- OH-terminated α-cristobalite SiO2(101), 4.9 single SiOH/nm², reaction O-Ni(C5H5)* + HCOOH → O-Ni(O2CH)* + CpH (co-reactant's ligand exchange; following O-H* + NiCp2 → O-Ni(C5H5)* + CpH; the grafted Ni is bonded to one O of the surface), slab model with a 1.63 nm² lateral cell: transition-state theory on r2SCAN+rVV10 (remark: this method missed its lab check on barriers; a barrierless path may exist; a higher saddle may lie on the way; a spin crossing wasn't calculated; the products lie above the transition state) base-10 logarithm of the rate constant (s⁻¹) at 300 °C, with the adsorbed state as the initial state 4.6, base-10 logarithm of the rate constant (s⁻¹) at 400 °C, with the adsorbed state as the initial state 5.7
- hydroxylated α-Al2O3(0001) with 15.3 bridging OH/nm², reaction O-H* + (O)2Al(OiPr)* → (O)3Al* + iPrOH (later ligand exchange; following O-H* + AlMe2(OiPr) → O-AlMe(OiPr)* + CH4 and then O-H* + O-AlMe(OiPr)* → (O)2Al(OiPr)* + CH4; the grafted Al is bonded to two O and one OH of the surface), slab model with a 1.37 nm² lateral cell: transition-state theory on r2SCAN+rVV10 (remark: this method missed its lab check on barriers; the products lie above the transition state) common logarithm of the reaction rate constant over the barrier (s⁻¹) at T = 100 °C 4.4, common logarithm of the reaction rate constant over the barrier (s⁻¹) at T = 200 °C 6.2, common logarithm of the reaction rate constant over the barrier (s⁻¹) at T = 300 °C 7.3, common logarithm of the reaction rate constant over the barrier (s⁻¹) at T = 400 °C 8.2
- β-Si3N4(0001) with NH2 at 6.0 × 10¹⁴ cm⁻² and NH at 6.0 × 10¹⁴ cm⁻², reaction N-SiH(NMe2)2* + N → N-Si(NMe2)2* + NH (hydrogen abstraction by a radical; following N-H* + SiH(NMe2)3 → N-SiH(NMe2)2* + HNMe2; the grafted Si is bonded to one NH of the surface), simulation box cross-sectional area: 1.50 nm2: transition-state theory on rev-vdW-DF2//r2SCAN+rVV10 (remark: not checked against measurements; the products lie above the transition state) log_10 k(300 °C) for barrier crossing by the adsorbed reactant (k in s⁻¹) 10.7
- bare Ge(100), with buckled dimers (p(2×2)), reaction SiH3(NiPr2) → SiH3* + NiPr2* (dissociative adsorption), 1.28 nm² cell: transition-state theory on r2SCAN+rVV10 (remark: this method missed its lab check on barriers) base-10 logarithm of the rate constant (s⁻¹) at 100 °C, with the adsorbed state as the initial state 3.6, base-10 logarithm of the rate constant (s⁻¹) at 200 °C, with the adsorbed state as the initial state 5.4, base-10 logarithm of the rate constant (s⁻¹) at 300 °C, with the adsorbed state as the initial state 6.6, base-10 logarithm of the rate constant (s⁻¹) at 400 °C, with the adsorbed state as the initial state 7.5